DFT results

band alignment (HSE06, as a correction to r2SCAN+rVV10) gives the (11-20) surface of Mg3MoO6 in R-3 (remark: from the mean of two faces 0.6 eV apart; about 0.6 eV more on a face of like energy) a limiting barrier from CdTe by HSE06 of 0.46 eV.